Calculated properties

formula & symmetry & functional & density [g/cc] & energy relative to competing phases [meV per atom] \\
\hline
Na₂LiDyCl₆ & #146 & r²SCAN+rVV10 & 3.00 & 13 \\